r2SCAN predicts that La segregated at the Σ5 (310)[001] symmetric tilt grain boundary in fcc Cu (substituting for Cu 1.6 Å from the boundary plane, one solute atom per 0.81 nm²) (remark: this method missed its lab check) has a segregation energy from a substitutional site in bulk Cu (negative if bound) of -1.76 eV.